DFT results

We ran DFT (r2SCAN) on Hf2RhGe2 [C2/m] and found that its mean Bader charge on hafnium atoms is 1.52 e, its mean Bader charge on rhodium atoms is -1.14 e and its mean Bader charge on germanium atoms is -0.95 e. When Hf$_5$P$_2$Te$_4$ [R$\bar{3}$m, no. 166] is calculated with r2SCAN+rVV10, the absorption cross section per particle volume (C$_{abs}$/V) for a small sphere immersed in water, 400 to 700 nm is 14 μm²/μm³ and the absorption cross section per particle volume (C$_{abs}$/V) for a small sphere immersed in water, 700 to 1350 nm is 5.4 μm²/μm³. We ran DFT (r2SCAN) on the V-Ru-In compound V$_4$Ru$_5$In [P4/mmm, no. 123] and found that its mean ε2 over 800–2500 nm (interband only, no Drude term) is 45. When the Ba-Pt-Cu compound Ba$_2$PtCu [P2$_1$/m, no. 11] is calculated with DFT (r2SCAN), the atomic volume is 30.8 Å3/atom.